Task: estimate the r2SCAN ΔSCF result for Mg on Si's site next to interstitial Cu in α-quartz SiO2 in P3221 (charge -1, atom: Cu with 4 O at 1.98 to 2.53 Å, part of the defect) (remark: such values missed their lab check, which had only other elements).
Answer: Cu 2p binding energy minus that of interstitial copper in charge state +1 -2.72 eV, initial-state Cu 2p binding-energy shift with respect to the Cu interstitial with charge +1 -2.65 eV and final-state relaxation contribution to the Cu 2p BE shift (reference: Cu interstitial at charge +1) -0.07 eV